{"compound": "La2ScZrO", "space_group": "P4/mmm", "method": "r²SCAN", "volume per atom [Å3/atom]": 24}
{"compound": "Ca2Ni3Ge5", "space_group": "Ibam, #72", "method": "r²SCAN", "volume per atom [Å3/atom]": 17}
{"compound": "CaYRu2Si2", "space_group": "P4mm", "method": "r²SCAN", "volume per atom [Å3/atom]": 20}
{"compound": "NbMoAs4", "space_group": "Cm, #8", "method": "r²SCAN", "volume per atom [Å3/atom]": 18}